Simulation summary

formula, symmetry, theory, energy relative to the composition-weighted average of Ni₄Ag and Ni₄Au in their R3̄m forms [meV per atom], isotropic Poisson ratio (VRH), vL (polycrystal) [km/s], vt (polycrystal) [km/s], Debye temperature ΘD from the average sound velocity [K]
Ni8AgAu, P2/m, PBEsol, -6.882, 0.331, 5.276, 2.653, 388.1